Computed values

## UH8C14O6 (space group C2/m)
r²SCAN+rVV10 results
m*<sub>DOS</sub>,h: 4.3 m_e
N<sub>V</sub> (300 K): 2.2e+20 per cm³
ΔE(VB1–VB2): 0.41 eV

## Rb<sub>3</sub>Tl<sub>3</sub>CrBr<sub>8</sub> (space group C2/m, #12)
r²SCAN+U+rVV10 results
Rb 4p electron count per atom (filled states): 6.0
mean energy of the filled rubidium 4p states measured from the valence band edge: -10.68 eV
Tl 6s electron count per atom (filled states): 2.0
mean energy of the filled thallium 6s states measured from the valence band edge: -4.44 eV
Tl 6p electron count per atom (filled states): 0.8
Cr 3d electron count per atom (filled states): 4.6

## IrPtGe<sub>6</sub>S<sub>2</sub> (space group P-1, #2)
r2SCAN results
Fermi-level DOS including spin-orbit effects: 0.32 per eV per atom

## PdCuIn<sub>4</sub> (space group I422, #97)
r2SCAN results
In 5p electron count per atom (filled states): 1.9
centroid of the occupied In 5p PDOS (E<sub>F</sub> = 0): -3.68 eV